Computed values

Formula	System	Functional	Remark	Mean cation Bader charge in cation layer 1 (counted from the surface, mean of both faces) [e]	Mean cation Bader charge in cation layer 2 (counted from the surface, mean of both faces) [e]	Mean cation Bader charge in cation layer 3 (counted from the surface, mean of both faces) [e]
c-CeO2(111) (fluorite, Fm-3m, free-standing slab, 5 cation layers)	2 Cl in place of one O, substitution density 1 per 51 Å² on each surface	r2SCAN+rVV10	not checked against measurements	2.36	2.39	2.39
a free-standing (10-10) film of 6 cation layers cut from wurtzite (P63mc) GaN	2×1 cell, bare	r2SCAN+rVV10	not checked against measurements	1.57	1.61	1.62